Calculated properties

| formula | case | functional | remark | initial-state Ga 2p core-level binding energy shift relative to the pristine crystal for an atom 3.7 Å from the defect center [eV] |
|---|---|---|---|---|
| wurtzite GaN | F_N-Sc_Ga complex, charge 0 | r2SCAN | such values missed their lab check, which had only other elements | 0.00 |